DFT results

Within LAK on r2SCAN geometries, an O atom (bonded to 1 In and 2 Ga; 2.84 Å from the defect) at interstitial H (charge -1; as H on metal; nearest metals Zn at 1.7 Å, In at 1.8 Å, Zn at 2.9 Å, In at 3.2 Å and Ga at 3.3 Å) in a-InGaZnO4 (low density, 4.75 g/cc) (remark: such values missed their lab check; a learned potential made the glass; usually not the lowest form at this charge) is found to have an oxygen-17 quadrupolar coupling C_Q of 4.99 MHz.